| formula | space group | theory | average Ir Bader charge [e] | average In Bader charge [e] |
|---|---|---|---|---|
| In6Ir | P4/mmm | r2SCAN | -1.30 | 0.22 |